First-principles data

KC2N3 [C2/c] / HSE06+D3 / net magnetic moment μ: 0.0 Bohr magnetons per atom
La2Au2In [P4/mbm] / r²SCAN / net magnetic moment μ: 0.0 Bohr magnetons per atom
Li4Sr3Bi4 [Immm] / r²SCAN+rVV10 / net magnetic moment μ: 0.0 Bohr magnetons per atom
CdZrN2 [P3m1] / r²SCAN+D4 / net magnetic moment μ: 0.0 Bohr magnetons per atom